crystal, system, functional, remark, result
wurtzite GaN with 8.33% La on the cation sublattice, "(0001) thin film under +3% biaxial strain, one quasirandom Ga₄₄La₄N₄₈ supercell, monodomain state", DFT (r2SCAN), the same calculation in r2SCAN+rVV10 missed its lab check, "effective piezoelectric coefficient d33,f of a clamped film along the film normal 4.16 pm/V"
Y-substituted polar orthorhombic HfO₂ with Y on 6.25% of cation sites and 1.56% of the O sites vacant to compensate it, "ε_biax = -3%, (001) film, one Hf₃₀Y₂O₆₃ SQS, monodomain, axes: 1 long, 3 along P (P = 0 in fluorite)", DFT (PBEsol), not checked against measurements; functionals disagree widely, "effective piezoelectric coefficient d33,f of a clamped film along the film normal -1.16 pm/V"
wurtzite AlN with 8.33% Gd on the cation sublattice, "(0001) thin film under -2% biaxial strain, one quasirandom Al₄₄Gd₄N₄₈ supercell, monodomain state", r2SCAN+rVV10, this method missed its lab check, "effective piezoelectric coefficient d33,f of a clamped film along the film normal 3.23 pm/V"
Mg/Zr co-substituted wurtzite AlN with cation-site fractions of 16.7% Mg and 16.7% Zr, "(0001) thin film under -2% biaxial strain, one quasirandom Al₃₂Mg₈Zr₈N₄₈ supercell, monodomain state", DFT (r2SCAN), the same calculation in r2SCAN+rVV10 missed its lab check, "effective piezoelectric coefficient d33,f of a clamped film along the film normal 6.12 pm/V"
wurtzite AlN with 8.33% Lu on the cation sublattice, "(0001) thin film under -1% biaxial strain, one quasirandom Al₄₄Lu₄N₄₈ supercell, monodomain state", DFT (r2SCAN), the same calculation in r2SCAN+rVV10 missed its lab check, "effective piezoelectric coefficient d33,f of a clamped film along the film normal 4.07 pm/V"
Mg/Ti co-substituted wurtzite GaN with cation-site fractions of 16.7% Mg and 16.7% Ti, "(0001) thin film under 0% biaxial strain, one quasirandom Ga₃₂Mg₈Ti₈N₄₈ supercell, monodomain state", DFT (PBEsol), the same calculation in r2SCAN+rVV10 missed its lab check, "effective piezoelectric coefficient d33,f of a clamped film along the film normal 4.17 pm/V"
La-substituted polar orthorhombic Hf₀.₅Zr₀.₅O₂ with La on 6.25% of cation sites and 1.56% of the O sites vacant to compensate it, "ε_biax = +1%, (111) film, one Hf₁₅Zr₁₅La₂O₆₃ SQS, monodomain, axes: 1 long, 3 along P (P = 0 in fluorite)", r2SCAN+rVV10, not checked against measurements, "effective piezoelectric coefficient d33,f of a clamped film along the film normal -2.82 pm/V"
Ce-alloyed polar Pca2₁ Hf₀.₅Zr₀.₅O₂ with Ce on 12.5% of cation sites, "ε_biax = -2%, (001) film, one Hf₁₄Zr₁₄Ce₄O₆₄ SQS, monodomain, axes: 1 long, 3 along P (P = 0 in fluorite)", DFT (PBEsol), not checked against measurements, "effective piezoelectric coefficient d33,f of a clamped film along the film normal -2.12 pm/V"
Ca-substituted polar orthorhombic Hf₀.₅Zr₀.₅O₂ with Ca on 3.12% of cation sites and 1.56% of the O sites vacant to compensate it, "ε_biax = -2%, (001) film, one Zr₁₆Hf₁₅CaO₆₃ SQS, monodomain, axes: 1 long, 3 along P (P = 0 in fluorite)", DFT (LDA), not checked against measurements; functionals disagree widely, "effective piezoelectric coefficient d33,f of a clamped film along the film normal -2.28 pm/V"
Gd-substituted polar orthorhombic HfO₂ with Gd on 6.25% of cation sites and 1.56% of the O sites vacant to compensate it, "ε_biax = 0%, (001) film, one Hf₃₀Gd₂O₆₃ SQS, monodomain, axes: 1 long, 3 along P (P = 0 in fluorite)", DFT (LDA), not checked against measurements, "effective piezoelectric coefficient d33,f of a clamped film along the film normal -3.85 pm/V"
"oxygen-deficient ferroelectric o-phase ZrO₂ (Pca2_1), uncompensated, O-site vacancy fraction 3.12%", "Zr₃₂O₆₂ cell, single-domain (001) film at 0% equibiaxial strain, index 1 for the long axis and 3 for the direction of polarization with respect to fluorite", DFT (PBEsol), not checked against measurements, "effective piezoelectric coefficient d33,f of a clamped film along the film normal -5.93 pm/V"
wurtzite AlN with Ca on 8.33% of the cation sites and Si on 8.33% of the cation sites, "(0001) film at -1% biaxial strain, one quasi-random Al40Ca4Si4N48 cell, single domain", r2SCAN+rVV10, this method missed its lab check, "effective piezoelectric coefficient d33,f of a clamped film along the film normal 3.71 pm/V"
polar orthorhombic (Pca21) Hf0.5Zr0.5O2 with Gd on 6.25% of the cation sites and compensating vacancies on 1.56% of the O sites, "(001) film at -2% biaxial strain, one quasi-random Hf15Zr15Gd2O63 cell, single domain, axis 1 the long one and 3 along the polarization as counted from fluorite", DFT (LDA), not checked against measurements, "effective piezoelectric coefficient d33,f of a clamped film along the film normal -3.01 pm/V"
wurtzite GaN with 33.3% In on the cation sublattice, "(0001) thin film under 0% biaxial strain, one quasirandom Ga₃₂In₁₆N₄₈ supercell, monodomain state", DFT (r2SCAN), the same calculation in r2SCAN+rVV10 missed its lab check, "effective piezoelectric coefficient d33,f of a clamped film along the film normal 2.82 pm/V"
polar orthorhombic (Pca21) Hf0.5Zr0.5O2 with Ga on 12.5% of the cation sites and compensating vacancies on 3.12% of the O sites, "(001) film at +2% biaxial strain, one quasi-random Hf14Zr14Ga4O62 cell, single domain, axis 1 the long one and 3 along the polarization as counted from fluorite", r2SCAN+rVV10, not checked against measurements; the polar phase is strongly distorted, "effective piezoelectric coefficient d33,f of a clamped film along the film normal -6.49 pm/V"
polar orthorhombic (Pca21) ZrO2 with uncompensated vacancies on 1.56% of the O sites, "(001) film at +2% biaxial strain, Zr32O63 cell, single domain, axis 1 the long one and 3 along the polarization as counted from fluorite", DFT (r2SCAN), not checked against measurements, "effective piezoelectric coefficient d33,f of a clamped film along the film normal -6.99 pm/V"
Ti-alloyed polar Pca2₁ HfO₂ with Ti on 6.25% of cation sites, "ε_biax = +3%, (111) film, one Hf₃₀Ti₂O₆₄ SQS, monodomain, axes: 1 long, 3 along P (P = 0 in fluorite)", DFT (LDA), not checked against measurements; linear only in small strains, "effective piezoelectric coefficient d33,f of a clamped film along the film normal 1.44 pm/V"
wurtzite GaN with 33.3% Sc on the cation sublattice, "(0001) thin film under +2% biaxial strain, one quasirandom Ga₃₂Sc₁₆N₄₈ supercell, monodomain state", DFT (LDA), the same calculation in r2SCAN+rVV10 missed its lab check, "effective piezoelectric coefficient d33,f of a clamped film along the film normal 14.27 pm/V"
wurtzite AlN with 27.1% Sc on the cation sublattice, "(0001) thin film under 0% biaxial strain, one quasirandom Al₃₅Sc₁₃N₄₈ supercell, monodomain state", DFT (r2SCAN), not checked against measurements, "effective piezoelectric coefficient d33,f of a clamped film along the film normal 8.86 pm/V"
Mg/Si co-substituted wurtzite AlN with cation-site fractions of 16.7% Mg and 16.7% Si, "(0001) thin film under -2% biaxial strain, one quasirandom Al₃₂Mg₈Si₈N₄₈ supercell, monodomain state", DFT (r2SCAN), the same calculation in r2SCAN+rVV10 missed its lab check, "effective piezoelectric coefficient d33,f of a clamped film along the film normal 2.61 pm/V"
wurtzite AlN with 4.17% B on the cation sublattice, "(0001) thin film under +1% biaxial strain, one quasirandom Al₄₆B₂N₄₈ supercell, monodomain state", r2SCAN+rVV10, this method missed its lab check, "effective piezoelectric coefficient d33,f of a clamped film along the film normal 4.61 pm/V"
Gd-substituted polar orthorhombic ZrO₂ with Gd on 12.5% of cation sites and 3.12% of the O sites vacant to compensate it, "ε_biax = +2%, (111) film, one Zr₂₈Gd₄O₆₂ SQS, monodomain, axes: 1 long, 3 along P (P = 0 in fluorite)", DFT (r2SCAN), not checked against measurements; the polar phase is strongly distorted; a more distorted form of the stress-free polar phase is lower; functionals disagree widely, "effective piezoelectric coefficient d33,f of a clamped film along the film normal 6.42 pm/V"
polar orthorhombic (Pca21) Hf0.5Zr0.5O2 with Al on 12.5% of the cation sites and Ta on 12.5% of the cation sites, "stress-free, one quasi-random Hf12Zr12Al4Ta4O64 cell, single domain, axis 1 the long one and 3 along the polarization as counted from fluorite", DFT (PBEsol), not checked against measurements; functionals disagree widely, "d33,f with in-plane substrate clamping, along c -9.24 pm/V"
wurtzite Al₀.₆₇Sc₀.₃₃N with 16.7% Y on the cation sublattice, "(0001) thin film under -3% biaxial strain, one quasirandom Al₂₄Sc₁₆Y₈N₄₈ supercell, monodomain state", DFT (LDA), the same calculation in r2SCAN+rVV10 missed its lab check, "effective piezoelectric coefficient d33,f of a clamped film along the film normal 11.65 pm/V"
La-substituted polar orthorhombic ZrO₂ with La on 12.5% of cation sites and 3.12% of the O sites vacant to compensate it, "ε_biax = 0%, (001) film, one Zr₂₈La₄O₆₂ SQS, monodomain, axes: 1 long, 3 along P (P = 0 in fluorite)", r2SCAN+rVV10, not checked against measurements; the polar phase is strongly distorted, "effective piezoelectric coefficient d33,f of a clamped film along the film normal -1.03 pm/V"
wurtzite AlN with 16.7% Y on the cation sublattice, "(0001) thin film under -1% biaxial strain, one quasirandom Al₄₀Y₈N₄₈ supercell, monodomain state", DFT (PBEsol), the same calculation in r2SCAN+rVV10 missed its lab check, "effective piezoelectric coefficient d33,f of a clamped film along the film normal 5.90 pm/V"
wurtzite GaN with 8.33% Y on the cation sublattice, "(0001) thin film under +2% biaxial strain, one quasirandom Ga₄₄Y₄N₄₈ supercell, monodomain state", DFT (LDA), the same calculation in r2SCAN+rVV10 missed its lab check, "effective piezoelectric coefficient d33,f of a clamped film along the film normal 4.88 pm/V"
wurtzite polymorph of GaN, "(0001) film strained biaxially by +2%, no domain walls", DFT (r2SCAN), not checked against measurements, "effective piezoelectric coefficient d33,f of a clamped film along the film normal 2.67 pm/V"
Ce-alloyed polar Pca2₁ HfO₂ with Ce on 6.25% of cation sites, "ε_biax = +3%, (111) film, one Hf₃₀Ce₂O₆₄ SQS, monodomain, axes: 1 long, 3 along P (P = 0 in fluorite)", DFT (LDA), not checked against measurements; functionals disagree widely, "effective piezoelectric coefficient d33,f of a clamped film along the film normal 0.14 pm/V"
Sc-substituted polar orthorhombic Hf₀.₅Zr₀.₅O₂ with Sc on 12.5% of cation sites and 3.12% of the O sites vacant to compensate it, "ε_biax = +2%, (111) film, one Hf₁₄Zr₁₄Sc₄O₆₂ SQS, monodomain, axes: 1 long, 3 along P (P = 0 in fluorite)", DFT (PBEsol), not checked against measurements; the polar phase is strongly distorted; functionals disagree widely, "effective piezoelectric coefficient d33,f of a clamped film along the film normal 8.03 pm/V"
Ti-alloyed polar Pca2₁ ZrO₂ with Ti on 6.25% of cation sites, "ε_biax = 0%, (111) film, one Zr₃₀Ti₂O₆₄ SQS, monodomain, axes: 1 long, 3 along P (P = 0 in fluorite)", r2SCAN+rVV10, not checked against measurements, "effective piezoelectric coefficient d33,f of a clamped film along the film normal -2.29 pm/V"
wurtzite AlN with Zr on 6.25% of the cation sites and compensating vacancies on 2.08% of the cation sites, "(0001) film at -2% biaxial strain, one quasi-random Al44Zr3N48 cell, single domain", DFT (LDA), the same calculation in r2SCAN+rVV10 missed its lab check, "effective piezoelectric coefficient d33,f of a clamped film along the film normal 6.37 pm/V"